{"formula": "ScCu2Ga", "sg": "P4/mmm, tetragonal", "xc": "HSE12", "K0 [GPa]": 93}
{"formula": "NaAgAlF6", "sg": "C2, monoclinic", "xc": "DFT-HSE06", "K0 [GPa]": 33}